Al₉RhMo₂ [P312] by r²SCAN+SOC -> volume 14.9 Å^3/atom
Ag₃Zr [P6₃/mmc] by WC -> theoretical Eg 0.00 eV
Hg₃CdSe₂STe [Cm] by WC -> volume 29.3 Å^3/atom
ZnIr₃ [Cmmm] by HSE12 -> volume 13.9 Å^3/atom